DFT results

| compound | symmetry | method | lowest optical phonon at the zone centre (negative if imaginary) [cm⁻¹] |
|---|---|---|---|
| Zr$_2$Ti$_3$N$_5$ | C2/m, monoclinic | SevenNet-l3i5 (machine-learned potential) | 146.3 |
| SnSi$_2$Ge$_3$ | Imm2, orthorhombic | DFT-PBEsol | 61.00 |
| TiZrCN | P4/mmm, tetragonal | SevenNet-0 (machine-learned potential) | 165.2 |
| ScCdInO4 | R3m | SevenNet-l3i5+D3(BJ) (machine-learned potential) | 56.24 |
| Cu$_3$In$_2$AlO$_6$ | C2/m, monoclinic | MACE-MPA-0+D3(BJ) (machine-learned potential) | 77.30 |
| PtPd$_3$Ni$_2$Si$_3$ | Amm2, orthorhombic | SevenNet-l3i5 (machine-learned potential) | 73.47 |
| LiFeSSe | P3m1, trigonal | PET-OMat-S (machine-learned potential) | 60.10 |
| AuAgIn | F$\bar{4}$3m, cubic | DFT-PBEsol | 110.8 |